DFT results

Crystal, Symmetry, Theory, Result
BaLaCuSi3, "Fmmm, No. 69", r²SCAN, resistivity–mean free path product along the worst axis 50.8 ×10⁻¹⁶ Ω m²
Cs2ScU3O12, "R-3m, No. 166", r²SCAN, resistivity–mean free path product along the worst axis 97.2 ×10⁻¹⁶ Ω m²
Sc4In3Ge, "Pmm2, No. 25", r²SCAN, resistivity–mean free path product along the worst axis 26.0 ×10⁻¹⁶ Ω m²
EuAmV2O8, I-4m2, r²SCAN, resistivity–mean free path product along the worst axis 314 ×10⁻¹⁶ Ω m²; current spin polarization 100 %